First-principles data

The (001) surface of CuAu2 in C2/c (11.4 Å film) was studied in DFT (LDA), where its density of states within about 0.2 eV of the Fermi level equals 0.302 states/eV per atom.
an orthorhombic Fe1 S1(001) slab in Pnma (11.1 Å film) was studied in DFT-r2SCAN (remark: doubtful), where its density of states within about 0.2 eV of the Fermi level equals 0.612 states/eV per atom.
Within DFT (LDA), a 2D slab of monoclinic Sn1 Te8 Ti2 Zr1 in P2/m (1 layer) is found to have a density of states within about 0.2 eV of the Fermi level of 0.455 states/eV per atom.
Within DFT-PBEsol, the (11-20) surface of WSiC2 in P63mc (6.2 Å film) is found to have a density of states within about 0.2 eV of the Fermi level of 0.392 states/eV per atom.
The (11-20) surface of Nb2CoCuSn2 in P3m1 (4.3 Å film) was studied in DFT-r2SCAN, where its density of states within about 0.2 eV of the Fermi level equals 0.900 states/eV per atom.
trigonal Hf1 Te2 in P-3m1 was studied in DFT (LDA), where its density of states within about 0.2 eV of the Fermi level equals 0.312 states/eV per atom and its mean Fermi velocity equals 5.603 10⁵ m/s.
a hexagonal Cu3 Sn1(0001) slab in P6₃/mmc (8.5 Å film) was studied in vdW-DF-cx, where its density of states within about 0.2 eV of the Fermi level equals 0.282 states/eV per atom.
a MgZn2-type HfAl₂(10-10) slab (9.0 Å film) was studied in DFT-PBEsol, where its density of states within about 0.2 eV of the Fermi level equals 0.498 states/eV per atom.
Within DFT-PBEsol, a (11-20) slab of stumpflite (PtSb) (10.6 Å film) is found to have a density of states within about 0.2 eV of the Fermi level of 0.537 states/eV per atom.
Within RPBE, the (0001) surface of C40 NbSi2 in P6422 (6.6 Å film) is found to have a density of states within about 0.2 eV of the Fermi level of 0.950 states/eV per atom.
Within DFT-PBE, an orthorhombic Ni1 Pd1 Si2(010) slab in Pmc2₁ (11.7 Å film) is found to have a density of states within about 0.2 eV of the Fermi level of 0.477 states/eV per atom.
The (11-20) surface of MoP in P63/mmc (6.4 Å film) was studied in DFT-r2SCAN, where its density of states within about 0.2 eV of the Fermi level equals 0.808 states/eV per atom.
Within revPBE, a hexagonal Al5 W1(10-10) slab in P6₃22 (12.6 Å film) is found to have a density of states within about 0.2 eV of the Fermi level of 0.332 states/eV per atom.
Within PW91, an orthorhombic Co1 Ni2 Si6(100) slab in Immm (5.7 Å film) is found to have a density of states within about 0.2 eV of the Fermi level of 0.572 states/eV per atom.
Within DFT-PBEsol, FePtNi2 in Imma is found to have a density of states within about 0.2 eV of the Fermi level of 0.853 states/eV per atom, a spin polarisation near the Fermi level of -59.75 % and a largest spin moment on one atom of 2.932 μB.
Within PBE+rVV10L, a body-centered tetragonal In(001) slab (11.6 Å film) is found to have a density of states within about 0.2 eV of the Fermi level of 0.586 states/eV per atom.
a tetragonal Ag1 Al1 Co1(100) slab in I4mm (5.8 Å film) was studied in DFT-PBEsol, where its density of states within about 0.2 eV of the Fermi level equals 1.114 states/eV per atom.
an orthorhombic Mg1 Ni2 P1(100) slab in Pnma (16.0 Å film) was studied in DFT-PBE, where its density of states within about 0.2 eV of the Fermi level equals 0.397 states/eV per atom.
a tetragonal O2 Sm2 Te1(101) slab in I4/mmm (7.5 Å film) was studied in DFT-PBEsol, where its density of states within about 0.2 eV of the Fermi level equals 2.811 states/eV per atom, its spin polarisation near the Fermi level equals 96.40 % and its largest spin moment on one atom equals 5.147 μB.
Within PW91, a (0001)-cut slab of Si2 V1 (about 8 Å thick, with W for the outermost V) is found to have a density of states within about 0.2 eV of the Fermi level of 0.565 states/eV per atom.
Within DFT-PBEsol, a (11-20)-cut slab of Ti (about 7 Å thick) (remark: doubtful) is found to have a density of states within about 0.2 eV of the Fermi level of 1.086 states/eV per atom.
a C49 TiSi₂(001) slab in Cmcm (12.5 Å film) was studied in rev-vdW-DF2, where its density of states within about 0.2 eV of the Fermi level equals 0.292 states/eV per atom.
The (11-20) surface of ZrMoN2 in P-6m2 (9.0 Å film) was studied in rev-vdW-DF2, where its density of states within about 0.2 eV of the Fermi level equals 0.674 states/eV per atom.
Within DFT-PBEsol, a monoclinic C6 Mo1 Ta5(100) slab in C2/m (14.1 Å film) is found to have a density of states within about 0.2 eV of the Fermi level of 0.339 states/eV per atom.